compound	space group	method	reflectance (450 nm) [%]	reflectance (550 nm) [%]	reflectance (633 nm) [%]	reflectance (650 nm) [%]
W2Zn9Ga3	P-3m1	r2SCAN	46	41	39	39
Cr2ZrSbO8	Cmmm	r2SCAN+U	16	13	11	11
La3AgAl2	P4/mmm	r2SCAN	61	58	65	65
LaCoAl11	C2/m	r2SCAN	69	71	73	73
Rh3IrAl4	Pmmm	r2SCAN	41	43	46	47
Mo2FeB2	Immm	r2SCAN	51	56	59	60
Ba2PdAuP2	P-6m2	r2SCAN+rVV10	31	41	33	32
LaNiGeSi	Cmcm	r2SCAN	45	47	49	50
TiRh6Ga	P4/mmm	r2SCAN	67	67	67	67
ZrAg4	I4/m	r2SCAN	50	52	59	60
La3Mg2Ag4	C2/m	r2SCAN	52	63	67	68
GaAl11	P6/mmm	r2SCAN	94	94	94	94
VMnB4	I-4m2	r2SCAN	50	53	55	56
BaPd2In3	Cmcm	r2SCAN	49	54	56	56
Y2MgAu3	P-3m1	r2SCAN	40	48	65	67
Sr2Au3Sb	Fmmm	r2SCAN	43	45	53	53
InSn2Sb3	I4/mmm	r2SCAN+rVV10	81	82	79	79
Li2AgZnF8	Cmmm	r2SCAN	11	15	16	16
TiNiGa	P6_3/mmc	r2SCAN	53	54	54	55
MgPdPtGa	F-43m	r2SCAN	32	55	70	72
Y3Bi2As	P-3m1	r2SCAN+rVV10	39	41	42	41
La2MgNi3As4	P-4m2	r2SCAN	44	46	45	45
VMo4Al	C2/m	r2SCAN	57	58	60	61
Ni3CuZn4	I4/mmm	r2SCAN	40	53	60	62
MgAg6In2	P4_2/mnm	r2SCAN	71	71	74	74
Rh4Sb	I4/m	r2SCAN	64	71	74	73
BaSrCuGe3	Fmmm	r2SCAN	43	43	42	42
Ba2Pd4InGe	P-3m1	r2SCAN	45	44	47	49
YSc5Ag4	P4/mmm	r2SCAN	42	45	51	51
Y2CoGaC	P4/mmm	r2SCAN	52	53	52	52
MgRhCuGa	F-43m	r2SCAN	33	46	56	60
ScTi2ZnC	P4/mmm	r2SCAN	51	50	48	48